DFT results

Formula & Space group & Functional & Remark & Highest zone-center phonon frequency [cm⁻¹] \\
\hline
manganese tin titanium oxide Mn$_2$SnTiO$_6$ & R3 & SevenNet-0 (machine-learned potential) & without LO-TO splitting & 596 \\